Relaxed structures from a DFT study of Zr on Mg's site in MgZnSe2 (P-4m2)

They can include metastable forms and reference structures, such as a clean host or a free molecule. Learned potentials proposed many of the starting structures, and made any amorphous part.

A periodic cell (Mg23Se48Zn24Zr, charge -1, atomic moments summing to 0.6 μB), relaxed in r2SCAN+rVV10:
96
Lattice="0 8.1612 11.6317 8.1612 -12.2419 0 8.1612 12.2419 0" pbc="T T T"
Mg 4.063 -4.08 0.008
Mg 8.15 -4.069 0.004
Mg 12.223 4.092 0.034
Mg 12.414 0.049 0.099
Zr 16.003 0.117 0.144
Se 8.133 -6.084 1.533
Se 4.083 -2.021 1.506
Se 8.15 -2.021 1.515
Se 4.156 2.037 1.489
Se 8.117 2.037 1.513
Se 4.072 6.106 1.511
Se 8.131 6.108 1.522
Se 12.238 6.148 1.538
Se 8.337 -10.019 1.586
Se 12.212 -2.088 1.55
Se 12.064 2.12 1.558
Se 8.142 10.133 1.591
Zn 14.198 0.852 2.014
Zn 10.178 -6.137 2.886
Zn 10.185 -2.057 2.908
Zn 6.118 -2.036 2.896
Zn 6.131 2.032 2.92
Zn 2.186 2.072 2.921
Zn 10.111 2.066 2.939
Zn 6.096 6.077 2.914
Zn 10.19 6.106 2.892
Zn 10.236 10.186 2.915
Zn 6.102 -6.192 3.001
Zn 6.081 10.135 2.985
Se 14.267 3.991 4.194
Se 6.105 -4.06 4.284
Se 10.181 -4.099 4.292
Se 2.051 0.006 4.269
Se 6.119 -0.005 4.298
Se 10.184 -0.005 4.288
Se 2.06 4.098 4.31
Se 6.099 4.056 4.316
Se 10.145 4.103 4.322
Se 6.095 8.067 4.338
Se 10.187 8.152 4.29
Se 6.103 12.165 4.349
Mg 12.295 4.068 5.709
Mg 16.235 4.07 5.713
Mg 8.136 -4.093 5.807
Mg 4.07 0.016 5.808
Mg 8.164 0.003 5.816
Mg 12.227 -0.001 5.816
Mg 4.062 4.107 5.85
Mg 4.046 8.148 5.83
Mg 12.237 8.148 5.809
Mg 8.152 8.16 5.828
Mg 8.161 12.245 5.799
Mg 8.133 4.103 5.85
Se 8.186 -6.159 7.296
Se 8.177 -2.042 7.326
Se 8.148 2.04 7.349
Se 12.239 2.06 7.314
Se 12.181 6.081 7.29
Se 4.074 10.194 7.346
Se 8.191 10.203 7.347
Se 12.218 10.21 7.313
Se 8.16 14.299 7.312
Se 4.077 2.044 7.35
Se 4.055 6.134 7.383
Se 8.15 6.136 7.376
Zn 6.11 -1.992 8.641
Zn 14.258 6.006 8.571
Zn 10.208 -2.063 8.738
Zn 6.113 2.027 8.739
Zn 10.217 2.06 8.695
Zn 6.103 6.126 8.735
Zn 6.133 10.198 8.7
Zn 6.12 14.272 8.69
Zn 10.176 14.292 8.707
Zn 1.998 6.142 8.754
Zn 10.199 6.15 8.755
Zn 10.215 10.179 8.763
Se 14.201 8.102 9.858
Se 6.114 -0.022 10.119
Se 10.216 0.018 10.068
Se 2.025 4.084 10.108
Se 6.105 4.076 10.111
Se 10.184 4.083 10.099
Se 14.267 4.067 10.091
Se 6.13 8.169 10.11
Se 6.13 12.24 10.082
Se 10.206 12.258 10.092
Se 1.951 8.167 10.152
Se 10.291 8.158 10.16
Mg 8.191 0.074 11.604
Mg 12.22 4.076 11.627
Mg 4.055 8.165 11.594
Mg 8.204 8.171 11.614
Mg 4.085 12.242 11.605
Mg 8.168 12.234 11.62
Mg 8.148 16.304 11.624

A periodic cell (Mg23Se48Zn24Zr, charge +1, atomic moments summing to 0.7 μB), relaxed in r2SCAN+rVV10:
96
Lattice="0 8.1612 11.6317 8.1612 -12.2419 0 8.1612 12.2419 0" pbc="T T T"
Mg 4.089 -4.09 -0.001
Mg 8.162 -4.085 0.004
Mg 4.106 0 0.013
Mg 12.217 -0.003 0.01
Zr 8.155 12.238 0.006
Se 8.164 -6.132 1.529
Se 4.085 -2.043 1.52
Se 8.162 -2.042 1.52
Se 12.242 -2.044 1.52
Se 4.089 2.042 1.518
Se 8.163 2.039 1.517
Se 12.242 2.04 1.516
Se 4.083 6.119 1.526
Se 8.162 6.125 1.527
Se 12.242 6.118 1.526
Se 8.17 -10.179 1.597
Se 8.159 10.173 1.597
Zn 6.119 -6.12 2.9
Zn 10.207 -6.12 2.901
Zn 6.132 -2.039 2.907
Zn 10.194 -2.038 2.905
Zn 6.135 2.039 2.906
Zn 10.194 2.039 2.901
Zn 6.12 6.113 2.904
Zn 10.205 6.114 2.903
Zn 14.216 2.049 2.957
Zn 2.117 2.051 2.962
Zn 6.051 10.188 2.969
Zn 10.272 10.194 2.962
Se 6.119 -4.082 4.279
Se 10.207 -4.081 4.279
Se 2.044 0 4.308
Se 6.119 0 4.283
Se 10.208 0.001 4.28
Se 14.28 0.001 4.306
Se 2.051 4.091 4.301
Se 6.127 4.077 4.284
Se 10.199 4.077 4.281
Se 14.277 4.089 4.298
Se 6.121 8.144 4.303
Se 10.201 8.15 4.298
Mg 8.162 -4.078 5.79
Mg 4.095 0.009 5.824
Mg 8.164 0.02 5.794
Mg 12.229 0.009 5.822
Mg 4.099 4.074 5.817
Mg 8.163 4.078 5.813
Mg 12.227 4.071 5.813
Mg 4.072 8.156 5.813
Mg 8.162 8.156 5.829
Mg 12.25 8.156 5.809
Mg 8.161 12.24 5.836
Mg 8.163 16.306 5.809
Se 8.165 -6.123 7.318
Se 8.166 -2.032 7.315
Se 4.085 2.042 7.349
Se 8.163 2.039 7.34
Se 12.242 2.042 7.348
Se 4.096 6.117 7.338
Se 8.163 6.113 7.344
Se 12.228 6.115 7.331
Se 4.094 10.202 7.332
Se 8.163 10.197 7.346
Se 12.233 10.2 7.331
Se 8.163 14.284 7.347
Zn 6.118 -1.969 8.659
Zn 10.211 -1.971 8.667
Zn 6.127 2.047 8.721
Zn 10.199 2.049 8.718
Zn 14.275 6.049 8.657
Zn 2.051 6.055 8.669
Zn 6.131 6.112 8.732
Zn 10.195 6.113 8.728
Zn 6.127 10.202 8.728
Zn 10.199 10.203 8.726
Zn 6.121 14.272 8.719
Zn 10.204 14.273 8.72
Se 2.055 8.164 10.04
Se 14.263 8.159 10.027
Se 6.123 0 10.108
Se 10.208 0.003 10.108
Se 2.044 4.077 10.109
Se 6.125 4.076 10.11
Se 10.199 4.078 10.108
Se 14.28 4.078 10.106
Se 6.117 8.159 10.103
Se 10.206 8.159 10.101
Se 6.126 12.24 10.104
Se 10.203 12.24 10.104
Mg 8.166 0.023 11.613
Mg 12.234 4.071 11.63
Mg 8.162 8.16 11.63
Mg 4.093 12.248 11.629
Mg 8.164 12.242 11.63
Mg 12.236 12.248 11.628
Mg 8.161 16.294 11.613

A periodic cell (Mg11Se24Zn12Zr, charge +2), relaxed in HSE06:
48
Lattice="-4.0806 -8.1612 -5.8158 4.0806 -8.1612 5.8158 -8.1612 4.0806 5.8158" pbc="T T T"
Zr -4.078 -8.165 -5.811
Zn -6.236 -6.137 -2.84
Se -2.063 -12.225 -1.514
Se -6.107 -8.174 -1.522
Se -2.044 -8.166 -1.506
Se -6.133 -4.086 -1.536
Se -2.067 -4.102 -1.521
Mg -4.08 -8.165 0.022
Mg -8.111 -4.084 0.046
Mg -4.107 -4.112 0.003
Se -0.009 -14.287 1.529
Se -4.079 -10.205 1.538
Se -0.006 -10.2 1.535
Se -8.137 -6.138 1.509
Se -4.076 -6.129 1.52
Se 0.005 -6.121 1.529
Se -4.098 -2.052 1.49
Se -8.148 -2.023 1.499
Se 0.003 -2.048 1.522
Zn -2.047 -10.192 2.922
Zn -6.121 -10.072 2.85
Zn -6.097 -6.104 2.908
Zn -2.05 -6.12 2.898
Zn -6.118 -2.059 2.902
Zn -10.082 -6.105 2.957
Zn -10.085 -2.064 2.961
Zn -2.161 -2.045 2.955
Se -6.132 -12.239 4.287
Se -2.018 -8.153 4.283
Se 2.06 -8.162 4.28
Se -6.114 -8.136 4.311
Se -6.128 -4.078 4.288
Se -2.037 -4.081 4.274
Se -6.111 -0.021 4.295
Mg -0.045 -8.156 5.85
Mg -8.163 -8.102 5.776
Mg -4.055 -8.149 5.795
Mg -8.144 -4.081 5.819
Mg -4.085 -4.076 5.778
Mg -0.031 -4.05 5.814
Mg -8.164 -0.065 5.762
Mg -4.071 -0.009 5.807
Se -4.079 -6.105 7.317
Se -0.021 -6.097 7.326
Se -4.068 -2.052 7.324
Zn -6.11 -6.236 8.645
Zn -6.103 -1.923 8.643
Zn -2.061 -6.231 8.667

A periodic cell (Mg11Se24Zn12Zr, charge +1, net moment 1 μB), relaxed in HSE06:
48
Lattice="-4.0806 -8.1612 -5.8158 4.0806 -8.1612 5.8158 -8.1612 4.0806 5.8158" pbc="T T T"
Zn -6.189 -6.114 -2.862
Se -2.044 -12.254 -1.521
Se -6.129 -8.164 -1.524
Se -2.036 -8.161 -1.519
Se -6.145 -4.069 -1.522
Se -2.059 -4.073 -1.514
Mg -4.084 -8.155 -0.009
Mg -8.16 -4.078 0.014
Mg -4.107 -4.094 0.001
Se -4.07 -10.198 1.499
Se -0.017 -10.216 1.503
Se -8.163 -6.123 1.509
Se -4.085 -6.126 1.514
Se -0.016 -6.113 1.502
Se -8.167 -2.031 1.506
Se -4.093 -2.041 1.5
Se -0.005 -14.261 1.582
Se -0.011 -2.072 1.584
Zn -6.112 -10.135 2.838
Zn -2.047 -10.199 2.901
Zn -10.139 -6.124 2.947
Zn -6.117 -6.116 2.899
Zn -2.051 -6.114 2.896
Zn -2.121 -2.055 2.949
Zn -10.141 -2.034 2.948
Zn -6.126 -2.047 2.894
Se -6.106 -12.236 4.212
Se 2.026 -8.166 4.209
Se -6.121 -8.16 4.283
Se -2.026 -8.159 4.268
Se -6.128 -4.078 4.278
Se -2.05 -4.091 4.294
Se -6.129 0.001 4.277
Mg -8.157 -8.154 5.788
Mg -4.065 -8.167 5.782
Mg -0.015 -8.17 5.804
Mg -8.152 -4.084 5.81
Mg -4.095 -4.084 5.797
Mg -0.013 -4.072 5.803
Mg -8.166 -0.015 5.785
Mg -4.092 0.006 5.8
Zr -8.161 4.073 5.813
Se -4.086 -6.132 7.307
Se 0.007 -6.126 7.304
Se -4.083 -2.037 7.309
Zn -6.129 -1.979 8.649
Zn -6.13 -6.188 8.653
Zn -2.04 -6.179 8.655

A periodic cell (Mg11Se24Zn12Zr, net moment 2 μB), relaxed in HSE06:
48
Lattice="-4.0806 -8.1612 -5.8158 4.0806 -8.1612 5.8158 -8.1612 4.0806 5.8158" pbc="T T T"
Zr -4.073 -8.165 -5.803
Zn -2.005 -10.223 -2.857
Zn -6.141 -6.101 -2.866
Zn -2.009 -6.09 -2.858
Se -2.023 -12.278 -1.511
Se -6.127 -8.156 -1.509
Se -2.027 -8.156 -1.518
Se -6.128 -4.057 -1.496
Se -2.034 -4.046 -1.497
Mg -4.072 -8.148 -0.014
Mg -8.178 -4.071 0.001
Mg -4.083 -4.073 0.01
Se -4.056 -10.194 1.487
Se -0.021 -10.211 1.494
Se -8.17 -6.115 1.519
Se -4.082 -6.118 1.519
Se -0.021 -6.114 1.498
Se -8.171 -2.035 1.524
Se -4.075 -2.034 1.529
Se 0.007 -14.211 1.618
Se 0.004 -2.11 1.625
Zn -6.103 -10.177 2.848
Zn -2.04 -10.202 2.903
Zn -6.124 -6.119 2.901
Zn -2.044 -6.121 2.905
Zn -6.124 -2.037 2.9
Zn -2.066 -2.058 2.96
Se -6.059 -12.242 4.191
Se 1.987 -8.168 4.199
Se -6.125 -8.168 4.276
Se -2.045 -8.165 4.283
Se -6.123 -4.079 4.286
Se -2.05 -4.106 4.32
Se -6.129 0.01 4.28
Mg -8.15 -8.176 5.814
Mg -4.083 -8.176 5.792
Mg 0.004 -8.179 5.79
Mg -8.155 -4.08 5.815
Mg -4.094 -4.091 5.819
Mg 0.009 -4.091 5.811
Mg -8.154 0.015 5.819
Mg -4.094 0.012 5.807
Se -4.088 -6.144 7.314
Se 0.032 -6.145 7.309
Se -4.085 -2.034 7.313
Zn -6.141 -6.147 8.671
Zn -2.022 -6.147 8.66
Zn -6.136 -2.025 8.673

A periodic cell (Mg11Se24Zn12Zr, charge -1, net moment 1 μB), relaxed in HSE06:
48
Lattice="-4.0806 -8.1612 -5.8158 4.0806 -8.1612 5.8158 -8.1612 4.0806 5.8158" pbc="T T T"
Zn -6.196 -7.247 -3.757
Se -6.142 -4.178 -1.595
Se -2.042 -12.254 -1.495
Se -2.016 -8.14 -1.515
Se -2.048 -4.051 -1.474
Se -6.123 -8.202 -1.433
Mg -8.11 -4.051 -0.072
Mg -8.168 -8.115 0.008
Mg -4.064 -8.124 0.011
Mg -4.193 -4.033 -0.046
Mg 0.002 -4.045 0.01
Mg -4.086 -12.21 0.064
Se -0.087 -10.188 1.488
Se -4.051 -10.149 1.546
Se -8.143 -6.071 1.522
Se -4.044 -6.071 1.512
Se -0.03 -6.089 1.508
Se -8.068 -2.033 1.511
Se -4.056 -2.033 1.539
Se 0.203 -14.094 1.581
Se 0.01 -2.067 1.61
Zn -6.097 -10.19 2.911
Zn -10.139 -6.117 2.941
Zn -6.078 -6.073 2.885
Zn -10.036 -1.997 2.936
Zn -6.064 -2.011 2.913
Zn -2.057 -10.258 3.045
Zn -2.044 -6.153 2.962
Zn -2.057 -2.061 2.994
Se 1.954 -8.204 4.064
Se -1.929 -8.163 4.349
Se -6.063 -8.113 4.264
Se -6.107 -4.054 4.317
Se -2.036 -4.119 4.342
Se -6.135 0.035 4.317
Se -6.224 -12.161 4.391
Mg -4.01 -8.165 5.792
Mg -8.106 -8.105 5.764
Mg -8.149 -4.061 5.826
Mg -4.076 -4.072 5.843
Mg 0.174 -8.06 5.922
Zr 3.759 -8.03 5.969
Se -4.127 -6.138 7.314
Se -4.071 -2.007 7.332
Se -0.195 -6.016 7.41
Zn -6.19 -6.236 8.598
Zn -6.133 -1.976 8.65
Zn -2.159 -6.035 8.796

A periodic cell (Mg11Se24Zn12Zr, charge -2), relaxed in HSE06:
48
Lattice="-4.0806 -8.1612 -5.8158 4.0806 -8.1612 5.8158 -8.1612 4.0806 5.8158" pbc="T T T"
Zn -6.257 -7.18 -3.79
Se -2.143 -12.086 -1.572
Se -6.171 -4.133 -1.602
Se -6.16 -8.185 -1.509
Se -2.003 -8.13 -1.462
Se -2.04 -4.095 -1.436
Mg -0.072 -12.44 -0.103
Mg -8.115 -4.036 -0.056
Mg -4.213 -4.028 -0.065
Mg -4.132 -12.164 -0.025
Mg -8.18 -8.114 0.009
Mg -4.103 -8.099 -0.029
Mg -0.001 -8.115 0.128
Mg -0.008 -4.127 0.095
Se -0.071 -10.317 1.4
Se -4.027 -10.133 1.505
Se -8.147 -6.059 1.511
Se -4.104 -6.063 1.495
Se -8.091 -2.018 1.521
Se -4.103 -2.017 1.523
Se 0.038 -1.946 1.461
Se 0.079 -6.102 1.599
Se 0.163 -14.153 1.734
Zn 1.924 -10.436 2.772
Zn -1.988 -6.134 2.824
Zn -6.048 -10.19 2.878
Zn -6.105 -6.088 2.916
Zn -10.183 -6.012 2.901
Zn -6.087 -2.031 2.941
Zn -2.036 -2.031 2.888
Zn -2.003 -10.239 2.971
Zn -10.029 -2.028 3.004
Se 1.795 -8.349 4.036
Se -6.104 -8.137 4.28
Se -2.001 -8.14 4.289
Se -6.15 -4.064 4.342
Se -2.083 -4.091 4.252
Se -6.159 0.024 4.331
Se -6.218 -12.186 4.393
Mg -4.042 -8.156 5.777
Zr 3.622 -7.866 5.787
Mg -4.082 -4.073 5.825
Mg 0.068 -8.069 5.875
Se -4.147 -6.137 7.318
Se -0.251 -5.988 7.345
Se -3.997 -2.011 7.292
Zn -2.177 -6.06 8.802
Zn -5.023 -1.998 9.551

A periodic cell (Mg11Se24Zn12Zr, charge -4), relaxed in HSE06:
48
Lattice="-4.0806 -8.1612 -5.8158 4.0806 -8.1612 5.8158 -8.1612 4.0806 5.8158" pbc="T T T"
Zn -6.157 -7.17 -3.84
Se -6.057 -4.073 -1.625
Se -2.211 -11.742 -1.451
Se -6.036 -8.161 -1.507
Se -1.917 -8.097 -1.501
Se -1.928 -4.118 -1.446
Mg -8.062 -4.074 -0.158
Mg -4.106 -3.993 -0.083
Mg -8.082 -8.202 -0.031
Mg -3.992 -8.188 0.02
Mg -4.148 -12.027 0.169
Se -0.041 -10.258 1.392
Se -8.098 -6.087 1.431
Se -8.022 -2.058 1.444
Se 0.004 -1.891 1.417
Se -4.051 -6.051 1.46
Se -4.004 -1.978 1.495
Se 0.092 -6.078 1.622
Se 0.254 -14.045 1.722
Se -4.155 -10.038 1.678
Zn -10.179 -5.895 2.732
Zn -1.979 -6.128 2.849
Zn -2.052 -10.185 2.878
Zn -6.082 -6.116 2.861
Zn -6.009 -2.063 2.87
Zn -1.961 -2.04 2.928
Zn -9.949 -2.018 2.953
Zn -7.463 -10.25 3.645
Se 1.941 -8.534 3.967
Se -6.112 -8.119 4.235
Se -1.88 -8.129 4.299
Se -6.092 -4.087 4.277
Se -2.019 -4.094 4.292
Se -6.094 -0.047 4.295
Se -6.178 -12.366 4.429
Zn 2.289 -5.942 4.45
Mg -8.211 -8.247 5.695
Mg -4.01 -8.221 5.653
Zr 3.689 -7.735 5.742
Mg 0.308 -7.973 5.817
Mg -4.044 -4.071 5.827
Mg -8.072 -3.993 5.919
Mg -8.061 -0.007 5.927
Se -4.089 -6.226 7.216
Se -4.252 -2.038 7.194
Se -0.236 -5.987 7.37
Zn -6.159 -6.456 8.488
Zn -2.172 -6.133 8.774

A periodic cell (Mg11Se24Zn12Zr, charge -3, net moment 1 μB), relaxed in HSE06:
48
Lattice="-4.0806 -8.1612 -5.8158 4.0806 -8.1612 5.8158 -8.1612 4.0806 5.8158" pbc="T T T"
Zn -6.157 -7.176 -3.858
Se -6.084 -4.1 -1.615
Se -2.219 -12.001 -1.518
Se -6.077 -8.153 -1.522
Se -1.978 -8.111 -1.488
Se -1.969 -4.05 -1.45
Zr -0.332 -15.911 -0.073
Mg -8.01 -4.062 -0.059
Mg -4.136 -4.009 -0.074
Mg -4.05 -8.184 0.029
Mg -8.11 -8.133 -0.031
Mg -4.172 -12.057 0.123
Mg 0.025 -8.09 0.1
Mg 0.049 -4.061 0.107
Se -0.094 -10.273 1.387
Se -8.13 -6.088 1.505
Se -4.061 -6.058 1.473
Se -8.032 -2.035 1.506
Se -4.032 -2 1.516
Se -0.005 -1.889 1.455
Se -4.181 -10.081 1.644
Se 0.065 -6.072 1.585
Se 0.255 -14.052 1.703
Zn -10.214 -5.98 2.839
Zn -2.098 -10.214 2.893
Zn -6.076 -6.096 2.871
Zn -1.983 -6.132 2.859
Zn -6.022 -2.049 2.919
Zn -1.989 -2.044 2.941
Zn -9.975 -1.996 2.994
Zn -7.013 -10.247 3.642
Se 1.855 -8.358 3.997
Se -6.068 -8.062 4.322
Se -1.93 -8.143 4.298
Se -6.125 -4.079 4.31
Se -2.061 -4.096 4.295
Se -6.12 -0.011 4.317
Se -6.109 -12.379 4.467
Mg -8.246 -8.288 5.669
Mg -3.983 -8.18 5.754
Mg -4.078 -4.065 5.832
Mg 0.184 -8.031 5.863
Se -4.125 -2.001 7.24
Se -4.129 -6.16 7.287
Se -0.223 -5.99 7.347
Zn -6.234 -6.343 8.524
Zn -2.159 -6.129 8.753
Zn -5.415 -1.953 9.482

A periodic cell (Mg11Se24Zn12Zr, charge +2), relaxed in DD-RSH-CAM:
48
Lattice="-4.0806 -8.1612 -5.8158 4.0806 -8.1612 5.8158 -8.1612 4.0806 5.8158" pbc="T T T"
Zr -4.077 -8.165 -5.811
Zn -6.234 -6.136 -2.839
Se -2.063 -12.229 -1.498
Se -6.106 -8.174 -1.507
Se -2.044 -8.166 -1.491
Se -6.131 -4.084 -1.521
Se -2.067 -4.098 -1.506
Mg -4.079 -8.165 0.022
Mg -8.105 -4.084 0.048
Mg -4.107 -4.112 0.004
Se -0.008 -14.284 1.514
Se -4.078 -10.205 1.522
Se -0.007 -10.199 1.52
Se -8.14 -6.138 1.494
Se -4.078 -6.13 1.505
Se 0.003 -6.122 1.514
Se -4.095 -2.052 1.476
Se 0.003 -2.05 1.506
Se -8.15 -2.022 1.485
Zn -6.12 -10.074 2.849
Zn -2.047 -10.192 2.921
Zn -6.098 -6.105 2.908
Zn -2.051 -6.12 2.898
Zn -6.118 -2.058 2.901
Zn -10.085 -6.107 2.96
Zn -10.088 -2.062 2.963
Zn -2.159 -2.046 2.956
Se -6.128 -12.239 4.302
Se -2.019 -8.153 4.297
Se 2.056 -8.162 4.295
Se -6.115 -8.138 4.325
Se -6.128 -4.077 4.302
Se -2.037 -4.082 4.29
Se -6.11 -0.018 4.309
Mg -8.164 -8.098 5.774
Mg -4.055 -8.148 5.795
Mg -8.145 -4.082 5.819
Mg -4.084 -4.077 5.779
Mg -0.031 -4.051 5.814
Mg -8.164 -0.069 5.76
Mg -4.07 -0.01 5.807
Mg -0.05 -8.156 5.851
Se -4.079 -6.105 7.302
Se -0.016 -6.098 7.311
Se -4.069 -2.052 7.308
Zn -6.111 -6.233 8.645
Zn -6.104 -1.926 8.643
Zn -2.059 -6.229 8.665

A periodic cell (Mg11Se24Zn12Zr, charge +1, net moment 1 μB), relaxed in DD-RSH-CAM:
48
Lattice="-4.0806 -8.1612 -5.8158 4.0806 -8.1612 5.8158 -8.1612 4.0806 5.8158" pbc="T T T"
Zn -6.189 -6.114 -2.862
Se -2.044 -12.254 -1.509
Se -6.129 -8.164 -1.511
Se -2.036 -8.161 -1.507
Se -6.145 -4.07 -1.509
Se -2.058 -4.073 -1.502
Mg -4.083 -8.155 -0.008
Mg -8.161 -4.078 0.015
Mg -4.106 -4.094 0.001
Se -4.07 -10.198 1.486
Se -0.016 -10.216 1.49
Se -8.163 -6.123 1.497
Se -4.086 -6.126 1.502
Se -0.016 -6.113 1.489
Se -8.167 -2.031 1.493
Se -4.093 -2.041 1.488
Se -0.005 -14.261 1.569
Se -0.011 -2.072 1.571
Zn -6.113 -10.134 2.838
Zn -2.047 -10.199 2.901
Zn -10.14 -6.124 2.947
Zn -6.118 -6.116 2.899
Zn -2.051 -6.114 2.896
Zn -2.121 -2.055 2.949
Zn -10.141 -2.034 2.948
Zn -6.126 -2.046 2.894
Se -6.106 -12.236 4.224
Se 2.027 -8.167 4.221
Se -6.121 -8.16 4.296
Se -2.026 -8.159 4.281
Se -6.129 -4.078 4.291
Se -2.05 -4.091 4.307
Se -6.129 0.001 4.289
Mg -8.157 -8.154 5.788
Mg -4.066 -8.167 5.782
Mg -0.014 -8.17 5.804
Mg -8.152 -4.084 5.81
Mg -4.095 -4.084 5.797
Mg -0.012 -4.072 5.803
Mg -8.166 -0.015 5.784
Mg -4.093 0.006 5.8
Zr -8.161 4.073 5.813
Se -4.086 -6.132 7.294
Se 0.006 -6.126 7.292
Se -4.083 -2.037 7.296
Zn -6.13 -1.979 8.649
Zn -6.13 -6.188 8.653
Zn -2.04 -6.179 8.655

A periodic cell (Mg11Se24Zn12Zr, net moment 2 μB), relaxed in DD-RSH-CAM:
48
Lattice="-4.0806 -8.1612 -5.8158 4.0806 -8.1612 5.8158 -8.1612 4.0806 5.8158" pbc="T T T"
Zr -4.075 -8.165 -5.808
Zn -2.009 -10.223 -2.859
Zn -6.14 -6.098 -2.865
Zn -2.008 -6.09 -2.857
Se -2.026 -12.277 -1.496
Se -6.127 -8.157 -1.493
Se -2.029 -8.157 -1.502
Se -6.119 -4.055 -1.483
Se -2.034 -4.047 -1.481
Mg -4.072 -8.147 -0.012
Mg -8.164 -4.072 0.002
Mg -4.078 -4.072 0.013
Se -4.06 -10.196 1.469
Se -0.017 -10.204 1.481
Se -8.17 -6.115 1.503
Se -4.086 -6.118 1.503
Se -0.022 -6.121 1.487
Se -8.169 -2.035 1.507
Se -4.077 -2.034 1.515
Se 0.009 -14.196 1.604
Se 0.003 -2.125 1.61
Zn -6.103 -10.18 2.848
Zn -2.042 -10.203 2.899
Zn -6.126 -6.118 2.9
Zn -2.047 -6.123 2.905
Zn -6.125 -2.036 2.902
Zn -2.067 -2.06 2.959
Se -6.04 -12.242 4.207
Se 1.968 -8.168 4.213
Se -6.126 -8.169 4.289
Se -2.051 -8.166 4.297
Se -6.123 -4.079 4.301
Se -2.049 -4.106 4.335
Se -6.127 0.009 4.298
Mg -8.15 -8.164 5.812
Mg -4.088 -8.176 5.793
Mg -0.009 -8.178 5.793
Mg -8.155 -4.079 5.812
Mg -4.096 -4.091 5.817
Mg 0.009 -4.092 5.811
Mg -8.153 0.003 5.819
Mg -4.094 0.013 5.808
Se -4.082 -6.141 7.298
Se 0.032 -6.142 7.296
Se -4.084 -2.034 7.294
Zn -6.136 -6.147 8.673
Zn -2.019 -6.146 8.664
Zn -6.137 -2.025 8.673

A periodic cell (Mg11Se24Zn12Zr, charge -1, net moment 1 μB), relaxed in DD-RSH-CAM with forces of up to 0.16 eV/Å left:
48
Lattice="-4.0806 -8.1612 -5.8158 4.0806 -8.1612 5.8158 -8.1612 4.0806 5.8158" pbc="T T T"
Zn -6.201 -7.216 -3.722
Se -6.14 -4.196 -1.591
Se -2.042 -12.257 -1.479
Se -2.017 -8.141 -1.501
Se -2.049 -4.05 -1.457
Se -6.122 -8.201 -1.406
Mg -8.101 -4.055 -0.073
Mg -8.17 -8.113 0.012
Mg -4.06 -8.122 0.013
Mg 0.003 -4.052 0.008
Mg -4.195 -4.037 -0.048
Mg -4.086 -12.205 0.06
Se -0.09 -10.185 1.471
Se -4.048 -10.147 1.531
Se -8.144 -6.07 1.51
Se -4.043 -6.071 1.499
Se -0.033 -6.092 1.494
Se -8.073 -2.034 1.495
Se -4.057 -2.034 1.523
Se 0.196 -14.087 1.572
Se 0.016 -2.083 1.597
Zn -6.096 -10.187 2.907
Zn -10.137 -6.12 2.945
Zn -6.078 -6.072 2.884
Zn -10.041 -1.996 2.941
Zn -6.066 -2.013 2.911
Zn -2.055 -10.264 3.043
Zn -2.044 -6.154 2.963
Zn -2.055 -2.053 2.99
Se 1.942 -8.207 4.063
Se -6.063 -8.112 4.278
Se -6.108 -4.054 4.332
Se -6.133 0.033 4.33
Se -6.209 -12.16 4.401
Se -1.927 -8.166 4.364
Se -2.036 -4.113 4.352
Mg -4.009 -8.166 5.79
Mg -8.107 -8.102 5.765
Mg -8.151 -4.06 5.825
Mg -4.074 -4.072 5.842
Mg 0.178 -8.059 5.924
Zr 3.76 -8.038 5.966
Se -4.126 -6.139 7.298
Se -4.071 -2.007 7.317
Se -0.2 -6.008 7.392
Zn -6.193 -6.242 8.594
Zn -6.135 -1.974 8.647
Zn -2.159 -6.037 8.798

A periodic cell (Mg11Se24Zn12Zr, charge -2), relaxed in DD-RSH-CAM:
48
Lattice="-4.0806 -8.1612 -5.8158 4.0806 -8.1612 5.8158 -8.1612 4.0806 5.8158" pbc="T T T"
Zn -6.249 -7.126 -3.748
Se -2.149 -12.077 -1.555
Se -6.167 -4.155 -1.597
Se -6.154 -8.188 -1.49
Se -2 -8.126 -1.445
Se -2.032 -4.09 -1.41
Mg -0.074 -12.448 -0.105
Mg -8.109 -4.04 -0.06
Mg -4.21 -4.037 -0.066
Mg -4.139 -12.161 -0.023
Mg -8.179 -8.112 0.007
Mg -4.099 -8.1 -0.023
Mg 0.005 -8.116 0.13
Mg -0.001 -4.125 0.105
Se -0.071 -10.321 1.379
Se 0.038 -1.933 1.438
Se -4.032 -10.133 1.498
Se -8.148 -6.06 1.498
Se -4.092 -6.066 1.49
Se -8.093 -2.022 1.502
Se -4.104 -2.023 1.506
Se 0.098 -6.103 1.594
Se 0.166 -14.147 1.729
Zn 1.923 -10.441 2.768
Zn -1.976 -6.141 2.834
Zn -6.057 -10.199 2.889
Zn -6.103 -6.09 2.915
Zn -10.187 -6.005 2.895
Zn -6.089 -2.032 2.937
Zn -2.032 -2.029 2.878
Zn -1.998 -10.251 2.965
Zn -10.027 -2.022 3.01
Se 1.785 -8.349 4.033
Se -1.997 -8.155 4.308
Se -6.104 -8.139 4.291
Se -2.087 -4.087 4.261
Se -6.16 0.022 4.343
Se -6.219 -12.19 4.418
Se -6.151 -4.066 4.35
Mg -4.043 -8.158 5.775
Zr 3.605 -7.846 5.781
Mg -4.085 -4.079 5.822
Mg 0.078 -8.07 5.879
Se -4.145 -6.141 7.304
Se -0.255 -5.985 7.331
Se -3.995 -2.013 7.268
Zn -2.178 -6.06 8.809
Zn -5.074 -1.996 9.505
